Computed values

In3PSb2 in P3m1, No. 156 | r2SCAN | calculated E_g: 0.00 eV
Cd3MgS3Se in R3m | PBEsol+U | calculated E_g: 1.35 eV
Sr2InVS6 in Pmm2, No. 25, under 8 GPa | PET-OMAD-S (machine-learned potential) | atomic volume: 20.8 Å3/atom
WTiO4 in Cmmm, No. 65, ε_biax = +2% in the (010) plane | PBE | density of states N(E) averaged over approximately E_F ± 0.2 eV: 0.649 states/eV per atom
Hg2CrGe2 in Imm2, No. 44 | BLYP | density of states N(E) averaged over approximately E_F ± 0.2 eV: 0.319 states/eV per atom | spin polarization near the Fermi level: 23.00 % | highest spin moment of any atom: 4.154 μB
ordered Si0.5Ge0.25Sn0.25 in R3m, No. 160, ε_biax = +3% in the (10-10) plane | PET-MAD-S 1.6 (machine-learned potential) | elastic strain energy: 18.71 meV atom⁻¹ | average in-plane stress (σ_xx + σ_yy)/2 (tensile > 0): 3.906 GPa
Ti2NbVO8 in Pmmm | LDA | net magnetization: 0.13 μB per atom
SiNi3 in Pm-3m, No. 221 | PBE | atomic volume: 10.8 Å3/atom
VSe2, two-dimensional crystal | r²SCAN+rVV10 | net magnetization: 0.36 μB per atom
HgMg3S4 in Cm | SevenNet-0 (machine-learned potential) (remark: without LO-TO splitting) | maximum zone-center phonon frequency (no LO-TO splitting): 314 cm^-1
ordered In0.5Ga0.25Al0.25Sb in P3m1, No. 156 | PBEsol | lowest zone-center optical phonon frequency (negative if imaginary): 27.60 cm^-1
ordered Hf0.25Ti0.25Zr0.5O2 in I-42m, No. 121 | MACE-MPA-0 (machine-learned potential) | atomic volume: 11.4 Å3/atom
TaNbCSi in R3m | PBEsol | density of states N(E) averaged over approximately E_F ± 0.2 eV: 0.682 states/eV per atom
KCrO2 in C2/m, +2% biaxial strain in the (100) plane | PBEsol | lattice parameter a: 5.151 angstrom | lattice constant b: 3.111 angstrom | unit cell dimension c: 6.276 angstrom | density: 4.275 g/cc | mean distance to the closest neighbouring atom: 2.171 angstrom | shortest O nearest-neighbour distance: 2.020 angstrom
ordered Ga0.75Al0.25P in Amm2, No. 38, under 4.5 GPa | GW (G0W0@PBEsol) | calculated minimum direct band gap: 2.057 eV
As4SeS in P3m1 | rev-vdW-DF2 | enthalpy of formation: -0.06 eV atom⁻¹
Hf3N2O3 in Cmc21, on the lattice of Ti3N2O3 | PBEsol | mean distance to the closest neighbouring atom: 1.930 angstrom | average distance from the Hf site to its 6 nearest neighbors: 2.008 angstrom
Ba2SrTi3O9 in Cmmm, No. 65, ε_biax = -2% in the (001) plane | PBEsol | atomic volume: 12.0 Å3/atom
pyrite-type HAlO2, uniaxial strain ε = +0.8% along [001] | PBEsol | m_e*: 0.36 mₑ
ZnMn2S4 in Fd-3m, No. 227 | PBE | atomic volume: 16.8 Å3/atom
Zr4Nb2N3 in C2/m, No. 12 | MACE-MPA-0 (machine-learned potential) | lowest zone-center optical phonon frequency (negative if imaginary): 121.0 cm^-1
CoNi in Imma, No. 74 | MACE-MPA-0 (machine-learned potential) | atomic volume: 11.0 Å3/atom
BN in P-6m2, at 1.5 GPa | LDA | lowest zone-center optical phonon frequency (negative if imaginary): 66.42 cm^-1
HfPtS4 in P2/m, No. 10 | LDA (VWN) | m_e*: 0.43 mₑ